First-principles data

Zr₁₀AlSn₅ [C2], intermediate defect pair | r2SCAN+SOC (remark: doubtful: it includes the strain energy of another functional's geometry) | E(pair) − E(isolated defects): 0.034 eV
(0 1 0) VMoAs₄ surface [Cm], 9.8-Å-thick slab | DFT (LDA) | density of states N(E) averaged over approximately E_F ± 0.2 eV: 0.525 states/eV per atom
Cu₂MoSe₄ [I4̄2m], two-dimensional crystal, 2-layer stack | r2SCAN+rVV10 | mean nearest-neighbour distance: 2.372 Å | thickness between the outermost atoms: 8.184 Å | average layer spacing d_avg: 5.379 Å
BaAg₂SiSe₂Te₂ [C2] | DFT (r2SCAN) | electron effective mass: 0.44 m_e
BaMg₆Ag₃Au [P6̄m2] | PET-OMAD-S (machine-learned potential) | E_form: -0.29 eV atom⁻¹
(1 0 0) Li₂BaGeO₄ surface [I4̄2m], 8.1-Å-thick slab | DFT-PBEsol | surface energy: 0.86 J/m2
ZnAs2 [P43212], (001) surface, 9.7 Å film | DFT-PBEsol | calculated E_gap: 1.01 eV [measured: bulk ZnAs2 (P21/c): band gap = 0.92 eV]
(0 1 0) RbH₂OF surface [Pnma], 8.3-Å-thick slab | vdW-DF3-opt2 | ionization potential: 6.59 eV
MnRhCoSi [F4̄3m] | hybrid DFT (HSE06) | density of states N(E) averaged over approximately E_F ± 0.4 eV: 0.227 states/eV per atom | near-E_F spin polarization: 52.41 % | largest atomic spin magnetic moment: 3.807 μ_B
W₂RuNi [I4/mmm] | r2SCAN+rVV10 | atomic volume: 13.8 Å³/atom
MnBeTe₂ [Cm] | DFT-PBEsol (remark: not the ground state) | total magnetic moment per atom: 1.25 μB per atom
Sc₄SbS₂ [P2₁/m] | hybrid DFT (HSE06) | density of states N(E) averaged over approximately E_F ± 0.4 eV: 0.404 states/eV per atom
Co₇ReFe₈ [I4/mmm], short dopant–dopant distance | DFT (r2SCAN) | density of states N(E) averaged over approximately E_F ± 0.4 eV: 0.454 states/eV per atom | near-E_F spin polarization: -26.19 % | total magnetization of the cell: 73.59 μ_B | largest atomic spin magnetic moment: 3.152 μ_B
Ac2VAlO6 [Fm-3m], Pb substituting for Al, 1 in 4 | r2SCAN+rVV10 | total magnetization of the cell: 9 μ_B | largest atomic spin magnetic moment: 1.959 μ_B
HfCoSi [Pnma] | WC | density of states N(E) averaged over approximately E_F ± 0.4 eV: 0.681 states/eV per atom
Sn₅Ge₆C [Cm] | hybrid DFT (HSE06) | density of states N(E) averaged over approximately E_F ± 0.4 eV: 0.072 states/eV per atom
(1 0 0) Sr₂AlGeAs surface [P2₁/m], 14.6-Å-thick slab | hybrid DFT (HSE06) | calculated E_gap: 0.53 eV
La₂MoO₆ [I4₁/acd], Ru_Mo, 1/4 substitution | DFT-PBEsol | energy of substitution: 5.61 eV
ThIn2PbTe4 [P2/m], Zn substituting for In (site 1 of 2), 1 in 8 | hybrid DFT (HSE06) | calculated maximum bandgap in the neighbourhood of the Fermi energy: 0.378 eV | calculated energy separation between the highest filled and lowest empty states: 0.000 eV
Ti₂Ge [P4/nmm], neutral Hᵢ, simulation box of 24 atoms | hybrid DFT (HSE06) | density of states N(E) averaged over approximately E_F ± 0.4 eV: 0.607 states/eV per atom
TiAgAl₃ [R3m], neutral Al_Ti, simulation box of 35 atoms | SOGGA11 | density of states N(E) averaged over approximately E_F ± 0.4 eV: 0.497 states/eV per atom
(0 1 0) InAlSe₂ surface [P1̄], 10.1-Å-thick slab | DFT-PBEsol | ionization potential: 5.10 eV
(1 0 0) BaCuCoF₆ surface [C2], 8.4-Å-thick slab | DFT (r2SCAN) | EA: 5.74 eV
(101̄0) Rb₃HCl₂ surface [P3̄m1], 11.7-Å-thick slab | DFT-PBEsol | ionization potential: 3.53 eV